{"compound": "HfPoSe4", "space_group": "P2/m", "method": "HSE06", "computed smallest direct gap [eV]": 1.72, "computed energy gap including spin-orbit interaction [eV]": 0.98, "computed SOC-corrected minimum direct gap [eV]": 0.98}
{"compound": "monoclinic Ti5Nb2Mo2", "space_group": "C2/m", "method": "r2SCAN", "L* (CIELAB colour)": 79, "redness (a*)": 2, "b* coordinate in CIELAB colour space": 2, "chroma in the CIE L*a*b* colour space": 3}
{"compound": "KCeTiO4", "space_group": "P4/nmm", "method": "r2SCAN+U", "electron effective mass [m_e]": 0.98}
{"compound": "cubic IrInSn", "space_group": "F-43m", "method": "r2SCAN", "absorption cross section per unit volume of a small sphere in water from 400 to 700 nm [μm²/μm³]": 23, "absorption cross section per unit volume of a small sphere in water from 700 to 1350 nm [μm²/μm³]": 6.0}
{"compound": "tetragonal Sc3Ni2Ag", "space_group": "P4/mmm", "method": "r2SCAN", "reflectance at 450 nm [%]": 35, "reflectance at 550 nm [%]": 34, "reflectance at 633 nm [%]": 40, "reflectance at 650 nm [%]": 43}
{"compound": "tetragonal ordered Sr0.75Ca0.25Sn3", "space_group": "P4/mmm", "method": "r2SCAN", "L* (CIELAB colour)": 93, "redness (a*)": -1, "b* coordinate in CIELAB colour space": 2, "chroma in the CIE L*a*b* colour space": 3}
{"compound": "monoclinic Al2VS4", "space_group": "C2/m", "method": "r2SCAN", "pressure derivative of the band gap [meV/GPa]": -24.9, "computed derivative of the band gap with respect to ln V [eV]": 2.04, "computed V(∂Eg^dir/∂V) [eV]": 0.13, "d ln M/d ln V": 0.31, "hydrostatic bulk modulus [GPa]": 81.8}
{"compound": "tetragonal NiRh4In5", "space_group": "P4/mmm", "method": "r2SCAN", "plasma energy [eV]": 4.50, "√⟨v_F²⟩ [×10⁵ m/s]": 5.86, "resistivity–mean free path product (ρλ) [×10⁻¹⁶ Ω m²]": 16.0, "lowest free-carrier plasma energy [eV]": 4.45, "plasma frequency along the direction where it is highest [eV]": 4.52, "best-axis ρλ [×10⁻¹⁶ Ω m²]": 15.9}
{"compound": "tetragonal VNi12Sn3", "space_group": "P4/mmm", "method": "r2SCAN", "minimum Ni–Ni interatomic distance [Å]": 2.45, "shortest V–Ni bond length [Å]": 2.45, "shortest Ni–Sn bond length [Å]": 2.58}
{"compound": "C16H6F4N4", "space_group": "P21/c", "method": "r2SCAN with spin–orbit coupling", "spin splitting of the valence band [meV]": 0.00, "linear-in-k valence-band spin-splitting parameter [eV Å]": 0.00, "CB spin splitting [meV]": 0.00, "conduction-band spin-splitting coefficient α [eV Å]": 0.00}
{"compound": "orthorhombic C8H4BrNO3", "space_group": "Pna21", "method": "r2SCAN with spin–orbit coupling", "spin splitting of the valence band [meV]": 14, "CB spin splitting [meV]": 0.00}
{"compound": "orthorhombic Sc5CoIn2", "space_group": "Pbam", "method": "r2SCAN", "per-atom electron population of the occupied In(5p) states": 2.8, "occupied In 5p band center relative to the Fermi level [eV]": -1.98}
{"compound": "monoclinic Ag2CuPt2O6", "space_group": "C2/m", "method": "r2SCAN+U", "unsigned on-site spin magnetic moment (Cu, w/ SOC) [μ_B]": 0.71}
{"compound": "trigonal YScNpO6", "space_group": "P-31c", "method": "r2SCAN", "energy above hull (E_hull) [meV per atom]": 32, "E_coh [eV/atom]": 6.78, "crystallographic density Dx [g cm⁻³]": 6.27, "energy of formation including the spin-orbit interaction [eV/atom]": -3.530}
{"compound": "orthorhombic Na2GaPaS5", "space_group": "Cmc21", "method": "r2SCAN+rVV10", "electric field gradient Vzz at Ga [×10²¹ V/m²]": -9.58, "ηQ(Ga)": 0.32, "absolute value of the nuclear quadrupole coupling constant of gallium [MHz]": 39.6, "highest zero-field quadrupole resonance frequency of the Ga nuclei [MHz]": 20.2, "electric field gradient Vzz at Pa [×10²¹ V/m²]": 16.9, "ηQ(Pa)": 0.64}
{"compound": "trigonal KUVCl6", "space_group": "P-31c", "method": "r2SCAN+U+rVV10", "formation enthalpy [eV/atom]": -2.00}